Relaxed structures from a DFT study of CHOH adsorbed on Ir(211) precovered with 1.6 (EtCp) per nm²

They can include metastable forms and reference structures, such as a clean host or a free molecule. Learned potentials proposed many of the starting structures, and made any amorphous part.

A slab (C22H29Ir120O), relaxed in rev-vdW-DF2 with the first 60 atoms held:
172
Lattice="13.643 0 0 -2.7286 13.3674 0 0 0 27.5" pbc="T T F"
Ir 6.822 0 6
Ir -0.273 1.337 6
Ir 6.276 2.674 6
Ir -0.819 4.01 6
Ir 5.73 5.347 6
Ir -1.364 6.684 6
Ir 5.184 8.02 6
Ir -1.91 9.357 6
Ir 4.639 10.694 6
Ir -2.456 12.031 6
Ir 2.183 0.446 6.788
Ir 8.732 1.782 6.788
Ir 1.637 3.119 6.788
Ir 8.186 4.456 6.788
Ir 1.091 5.792 6.788
Ir 7.64 7.129 6.788
Ir 0.546 8.466 6.788
Ir 7.094 9.803 6.788
Ir 0 11.139 6.788
Ir 6.549 12.476 6.788
Ir 11.187 0.891 7.575
Ir 4.093 2.228 7.575
Ir 10.642 3.565 7.575
Ir 3.547 4.901 7.575
Ir 10.096 6.238 7.575
Ir 3.002 7.575 7.575
Ir 9.55 8.912 7.575
Ir 2.456 10.248 7.575
Ir 9.004 11.585 7.575
Ir 1.91 12.922 7.575
Ir 0 0 8.363
Ir 6.549 1.337 8.363
Ir -0.546 2.674 8.363
Ir 6.003 4.01 8.363
Ir -1.091 5.347 8.363
Ir 5.457 6.684 8.363
Ir -1.637 8.02 8.363
Ir 4.912 9.357 8.363
Ir -2.183 10.694 8.363
Ir 4.366 12.031 8.363
Ir 9.004 0.446 9.151
Ir 1.91 1.782 9.151
Ir 8.459 3.119 9.151
Ir 1.364 4.456 9.151
Ir 7.913 5.792 9.151
Ir 0.819 7.129 9.151
Ir 7.367 8.466 9.151
Ir 0.273 9.803 9.151
Ir 6.822 11.139 9.151
Ir -0.273 12.476 9.151
Ir 4.366 0.891 9.938
Ir 10.914 2.228 9.938
Ir 3.82 3.565 9.938
Ir 10.369 4.901 9.938
Ir 3.274 6.238 9.938
Ir 9.823 7.575 9.938
Ir 2.729 8.912 9.938
Ir 9.277 10.248 9.938
Ir 2.183 11.585 9.938
Ir 8.732 12.922 9.938
Ir 13.344 1.325 10.727
Ir 6.25 2.664 10.716
Ir 12.794 4.013 10.713
Ir 5.703 5.347 10.718
Ir 12.253 6.679 10.717
Ir 5.167 8.019 10.714
Ir 11.706 9.36 10.731
Ir 4.618 10.685 10.722
Ir 11.168 12.021 10.722
Ir 4.065 13.362 10.723
Ir 8.712 1.773 11.447
Ir 2.159 0.431 11.487
Ir 1.607 3.1 11.463
Ir 8.15 4.455 11.455
Ir 1.058 5.789 11.45
Ir 7.608 7.137 11.479
Ir 0.517 8.467 11.453
Ir 7.074 9.791 11.48
Ir -0.021 11.148 11.481
Ir 6.534 12.463 11.453
Ir 3.012 7.587 12.245
Ir 11.194 0.888 12.297
Ir 4.112 2.208 12.288
Ir 10.642 3.546 12.277
Ir 3.551 4.895 12.254
Ir 10.1 6.256 12.273
Ir 9.552 8.919 12.288
Ir 2.462 10.266 12.283
Ir 9.017 11.587 12.331
Ir 1.908 12.921 12.286
Ir 6.552 1.337 13.131
Ir 13.089 2.686 13.096
Ir 5.994 3.993 13.118
Ir 5.443 6.688 13.117
Ir 12.003 8.018 13.121
Ir 4.907 9.361 13.138
Ir -2.173 10.693 13.138
Ir 4.364 12.034 13.128
Ir -2.728 13.357 13.104
Ir 12.543 5.351 13.154
Ir 8.948 0.442 13.747
Ir 1.877 1.812 13.786
Ir 8.427 3.115 13.769
Ir 1.313 4.46 13.766
Ir 7.882 5.753 13.76
Ir 0.79 7.111 13.782
Ir 0.259 9.756 13.761
Ir 6.785 11.16 13.763
Ir 7.306 8.444 13.899
Ir -0.324 12.477 13.922
Ir 10.264 4.877 14.486
Ir 2.645 8.835 14.497
Ir 4.301 0.912 14.561
Ir 10.819 2.255 14.6
Ir 3.708 3.614 14.552
Ir 3.182 6.21 14.561
Ir 9.737 7.511 14.557
Ir 9.186 10.233 14.568
Ir 2.108 11.518 14.553
Ir 8.666 12.94 14.591
H 5.907 5.318 15.693
H 0.773 1.697 15.826
C 4.045 5.013 16.047
C 7.482 8.451 16.078
C -0.096 12.531 16.101
H -1.028 8.008 16.204
H 5.008 11.627 16.211
C 3.34 0.457 16.408
C 8.576 7.467 16.373
C 8.109 9.78 16.375
C 0.945 11.488 16.371
C 10.616 0.047 16.548
C 10.178 1.473 16.545
H 0.06 4.004 16.476
O 5.317 5.266 16.488
H 6.479 8.244 16.473
H -1.102 12.372 16.514
C 12.064 0.055 16.617
C 4.735 0.193 16.644
C 12.503 1.438 16.682
C 11.354 2.294 16.714
H 8.354 6.457 16.723
C 9.809 8.152 16.684
C 9.511 9.604 16.658
H 0.676 10.482 16.698
H 7.51 10.615 16.735
C 2.219 12.097 16.674
H 2.827 1.323 16.822
H 9.173 1.778 16.833
C 0.261 1.867 16.825
H 3.392 4.921 16.933
H 7.253 12.633 16.962
H 9.959 12.608 16.988
H 5.418 0.892 17.129
H 11.373 3.32 17.078
C 0.473 3.318 17.235
C -1.341 8.195 17.243
H 10.132 10.321 17.199
C 4.706 11.91 17.233
H 1.547 3.537 17.321
H 10.967 6.489 17.35
H 4.796 13.005 17.313
H -1.355 9.287 17.395
H 3.211 10.352 17.392
H 0.773 1.168 17.51
C 10.929 7.58 17.513
C 3.281 11.445 17.519
H -0.582 7.77 17.915
H 5.406 11.457 17.953
H -0.001 3.539 18.204
H 10.662 7.732 18.578
H 3.034 11.657 18.579

A slab (C22H29Ir120O), relaxed in rev-vdW-DF2 with the first 60 atoms held:
172
Lattice="13.643 0 0 -2.7286 13.3674 0 0 0 27.5" pbc="T T F"
Ir 6.822 0 6
Ir -0.273 1.337 6
Ir 6.276 2.674 6
Ir -0.819 4.01 6
Ir 5.73 5.347 6
Ir -1.364 6.684 6
Ir 5.184 8.02 6
Ir -1.91 9.357 6
Ir 4.639 10.694 6
Ir -2.456 12.031 6
Ir 2.183 0.446 6.788
Ir 8.732 1.782 6.788
Ir 1.637 3.119 6.788
Ir 8.186 4.456 6.788
Ir 1.091 5.792 6.788
Ir 7.64 7.129 6.788
Ir 0.546 8.466 6.788
Ir 7.094 9.803 6.788
Ir 0 11.139 6.788
Ir 6.549 12.476 6.788
Ir 11.187 0.891 7.575
Ir 4.093 2.228 7.575
Ir 10.642 3.565 7.575
Ir 3.547 4.901 7.575
Ir 10.096 6.238 7.575
Ir 3.002 7.575 7.575
Ir 9.55 8.912 7.575
Ir 2.456 10.248 7.575
Ir 9.004 11.585 7.575
Ir 1.91 12.922 7.575
Ir 0 0 8.363
Ir 6.549 1.337 8.363
Ir -0.546 2.674 8.363
Ir 6.003 4.01 8.363
Ir -1.091 5.347 8.363
Ir 5.457 6.684 8.363
Ir -1.637 8.02 8.363
Ir 4.912 9.357 8.363
Ir -2.183 10.694 8.363
Ir 4.366 12.031 8.363
Ir 9.004 0.446 9.151
Ir 1.91 1.782 9.151
Ir 8.459 3.119 9.151
Ir 1.364 4.456 9.151
Ir 7.913 5.792 9.151
Ir 0.819 7.129 9.151
Ir 7.367 8.466 9.151
Ir 0.273 9.803 9.151
Ir 6.822 11.139 9.151
Ir -0.273 12.476 9.151
Ir 4.366 0.891 9.938
Ir 10.914 2.228 9.938
Ir 3.82 3.565 9.938
Ir 10.369 4.901 9.938
Ir 3.274 6.238 9.938
Ir 9.823 7.575 9.938
Ir 2.729 8.912 9.938
Ir 9.277 10.248 9.938
Ir 2.183 11.585 9.938
Ir 8.732 12.922 9.938
Ir 13.338 1.334 10.713
Ir 6.252 2.668 10.714
Ir 12.793 4.003 10.721
Ir 5.704 5.341 10.714
Ir 12.25 6.689 10.723
Ir 5.16 8.019 10.715
Ir 11.713 9.35 10.718
Ir 4.612 10.689 10.725
Ir 11.162 12.02 10.726
Ir 4.067 13.362 10.72
Ir 6.53 12.471 11.45
Ir 2.152 0.43 11.465
Ir 8.707 1.77 11.455
Ir 1.606 3.11 11.453
Ir 8.156 4.453 11.455
Ir 1.058 5.796 11.456
Ir 7.608 7.126 11.452
Ir 0.517 8.472 11.485
Ir 7.073 9.801 11.452
Ir -0.021 11.123 11.488
Ir 4.104 2.219 12.244
Ir 11.186 0.889 12.33
Ir 10.637 3.56 12.286
Ir 3.549 4.907 12.253
Ir 10.101 6.225 12.285
Ir 3.015 7.593 12.279
Ir 9.55 8.927 12.285
Ir 2.458 10.242 12.286
Ir 9.009 11.594 12.304
Ir 1.924 12.899 12.288
Ir 13.637 0.014 13.096
Ir 6.548 1.329 13.145
Ir -0.545 2.668 13.128
Ir 5.993 4.006 13.129
Ir 12.548 5.345 13.113
Ir 5.45 6.694 13.119
Ir 11.998 8.024 13.146
Ir 4.918 9.355 13.128
Ir -2.181 10.687 13.098
Ir 4.373 12.03 13.133
Ir 8.39 3.117 13.748
Ir 8.975 0.437 13.778
Ir 1.887 1.792 13.784
Ir 1.314 4.433 13.767
Ir 7.881 5.797 13.782
Ir 0.796 7.083 13.766
Ir 7.345 8.454 13.777
Ir 6.772 11.125 13.752
Ir -0.304 12.505 13.786
Ir 0.224 9.804 13.923
Ir 4.267 0.927 14.499
Ir 3.179 6.147 14.546
Ir 9.712 7.56 14.499
Ir 2.657 8.844 14.549
Ir 10.838 2.245 14.575
Ir 3.73 3.556 14.564
Ir 10.301 4.917 14.565
Ir 9.226 10.208 14.591
Ir 2.124 11.607 14.556
Ir 8.646 12.899 14.607
H 5.829 5.504 15.767
H -1.352 12.232 15.801
C 3.997 5.002 16.06
C 0.472 9.861 16.106
H 5.568 8.917 16.196
H 7.364 3.566 16.338
C 11.661 3.07 16.401
C 11.399 4.535 16.394
C 1.509 8.815 16.371
C 1.187 11.152 16.412
H 0.744 1.149 16.507
O 5.246 5.302 16.542
H -0.532 9.701 16.521
H 7.819 1.101 16.577
H 12.654 2.669 16.607
H 12.187 5.271 16.556
C 8.464 10.649 16.56
C 9.911 10.61 16.637
C 2.581 10.881 16.638
C 8.065 12.088 16.556
C 10.405 2.421 16.741
C 10.004 4.721 16.748
H 1.235 7.81 16.7
C 2.788 9.417 16.67
C 10.396 11.971 16.687
C 9.277 12.868 16.69
H 0.685 12.02 16.834
C -1.841 12.374 16.819
C 9.395 3.428 16.899
H 3.333 4.82 16.923
H 7.81 9.867 16.94
H 7.079 12.416 16.886
H 10.504 9.763 16.983
H 12.085 0.511 17.082
H 10.278 1.419 17.142
H 9.556 5.638 17.13
H 3.273 11.576 17.116
C 7.957 3.183 17.195
C 5.277 9.215 17.215
C 1.132 0.444 17.261
H 2.21 0.646 17.35
H 5.381 10.31 17.284
H 3.774 7.675 17.41
C 7.575 1.727 17.452
C 3.85 8.768 17.518
H -1.323 11.65 17.471
H 6.49 1.646 17.615
H 5.979 8.756 17.929
H 7.653 3.833 18.038
H 0.659 0.659 18.231
H 8.088 1.319 18.336
H 3.61 9.003 18.575

A slab (C22H29Ir120O), relaxed in rev-vdW-DF2 with the first 60 atoms held:
172
Lattice="13.643 0 0 -2.7286 13.3674 0 0 0 27.5" pbc="T T F"
Ir 6.822 0 6
Ir -0.273 1.337 6
Ir 6.276 2.674 6
Ir -0.819 4.01 6
Ir 5.73 5.347 6
Ir -1.364 6.684 6
Ir 5.184 8.02 6
Ir -1.91 9.357 6
Ir 4.639 10.694 6
Ir -2.456 12.031 6
Ir 2.183 0.446 6.788
Ir 8.732 1.782 6.788
Ir 1.637 3.119 6.788
Ir 8.186 4.456 6.788
Ir 1.091 5.792 6.788
Ir 7.64 7.129 6.788
Ir 0.546 8.466 6.788
Ir 7.094 9.803 6.788
Ir 0 11.139 6.788
Ir 6.549 12.476 6.788
Ir 11.187 0.891 7.575
Ir 4.093 2.228 7.575
Ir 10.642 3.565 7.575
Ir 3.547 4.901 7.575
Ir 10.096 6.238 7.575
Ir 3.002 7.575 7.575
Ir 9.55 8.912 7.575
Ir 2.456 10.248 7.575
Ir 9.004 11.585 7.575
Ir 1.91 12.922 7.575
Ir 0 0 8.363
Ir 6.549 1.337 8.363
Ir -0.546 2.674 8.363
Ir 6.003 4.01 8.363
Ir -1.091 5.347 8.363
Ir 5.457 6.684 8.363
Ir -1.637 8.02 8.363
Ir 4.912 9.357 8.363
Ir -2.183 10.694 8.363
Ir 4.366 12.031 8.363
Ir 9.004 0.446 9.151
Ir 1.91 1.782 9.151
Ir 8.459 3.119 9.151
Ir 1.364 4.456 9.151
Ir 7.913 5.792 9.151
Ir 0.819 7.129 9.151
Ir 7.367 8.466 9.151
Ir 0.273 9.803 9.151
Ir 6.822 11.139 9.151
Ir -0.273 12.476 9.151
Ir 4.366 0.891 9.938
Ir 10.914 2.228 9.938
Ir 3.82 3.565 9.938
Ir 10.369 4.901 9.938
Ir 3.274 6.238 9.938
Ir 9.823 7.575 9.938
Ir 2.729 8.912 9.938
Ir 9.277 10.248 9.938
Ir 2.183 11.585 9.938
Ir 8.732 12.922 9.938
Ir 13.344 1.324 10.729
Ir 6.251 2.664 10.715
Ir 12.794 4.012 10.713
Ir 5.703 5.347 10.718
Ir 12.253 6.679 10.717
Ir 5.167 8.019 10.714
Ir 11.706 9.36 10.732
Ir 4.619 10.685 10.721
Ir 11.168 12.021 10.724
Ir 4.065 13.362 10.722
Ir 8.713 1.772 11.447
Ir 2.159 0.429 11.489
Ir 1.606 3.1 11.463
Ir 8.15 4.455 11.455
Ir 1.058 5.789 11.451
Ir 7.608 7.137 11.479
Ir 0.517 8.467 11.454
Ir 7.074 9.791 11.481
Ir -0.021 11.148 11.482
Ir 6.534 12.463 11.452
Ir 3.012 7.587 12.243
Ir 11.195 0.887 12.299
Ir 4.11 2.21 12.284
Ir 10.641 3.545 12.278
Ir 3.55 4.895 12.254
Ir 10.1 6.257 12.273
Ir 9.552 8.92 12.289
Ir 2.462 10.266 12.28
Ir 9.016 11.587 12.333
Ir 1.906 12.923 12.281
Ir 6.552 1.339 13.128
Ir 13.089 2.685 13.098
Ir 5.994 3.994 13.117
Ir 5.443 6.688 13.116
Ir 12.004 8.017 13.121
Ir 4.906 9.361 13.138
Ir -2.172 10.694 13.141
Ir 4.366 12.034 13.129
Ir -2.726 13.355 13.109
Ir 12.543 5.351 13.154
Ir 8.945 0.441 13.748
Ir 1.876 1.81 13.788
Ir 8.426 3.116 13.769
Ir 1.313 4.458 13.767
Ir 7.882 5.753 13.76
Ir 0.79 7.111 13.782
Ir 0.259 9.759 13.764
Ir 6.782 11.16 13.763
Ir 7.306 8.441 13.899
Ir -0.319 12.468 13.946
Ir 10.264 4.877 14.487
Ir 2.646 8.834 14.494
Ir 2.123 11.526 14.537
Ir 4.304 0.916 14.551
Ir 10.818 2.254 14.599
Ir 3.707 3.614 14.551
Ir 3.181 6.21 14.561
Ir 9.738 7.511 14.557
Ir 9.182 10.232 14.569
Ir 8.657 12.937 14.596
H 5.903 5.317 15.695
H 0.759 1.646 15.831
C 4.042 5.012 16.047
C 7.483 8.443 16.078
C -0.014 12.514 16.139
H -1.025 8.057 16.198
C 3.379 0.467 16.419
C 8.584 7.467 16.375
C 8.1 9.776 16.374
C 1.07 11.508 16.402
C 10.58 0.048 16.546
C 10.166 1.481 16.541
H 0.083 3.955 16.508
O 5.313 5.265 16.49
H 6.481 8.23 16.473
C 12.028 0.03 16.633
C 4.79 0.26 16.615
C 2.336 12.174 16.63
H -1.008 12.325 16.569
C 12.491 1.405 16.695
C 11.356 2.282 16.713
H 8.368 6.457 16.728
C 9.812 8.162 16.684
C 9.503 9.611 16.659
H 7.495 10.609 16.732
H 2.841 1.319 16.828
C 0.256 1.812 16.835
H 9.165 1.802 16.829
H 0.845 10.502 16.764
H 3.387 4.919 16.932
H 4.446 12.048 16.923
H 7.195 12.642 16.946
H 9.906 12.574 17.011
H 5.462 0.984 17.079
H 11.39 3.308 17.076
H 3.592 10.516 17.123
C -1.338 8.237 17.237
H 10.119 10.331 17.201
C 0.49 3.256 17.258
H 1.567 3.46 17.34
H 10.995 6.512 17.341
C 3.53 11.595 17.342
H -1.364 9.328 17.394
H 0.764 1.099 17.509
C 10.941 7.601 17.509
H -0.571 7.818 17.906
H 0.024 3.474 18.231
H 10.674 7.746 18.575
C 3.469 11.827 18.859
H 3.442 12.899 19.101
H 2.569 11.362 19.29
H 4.348 11.389 19.354
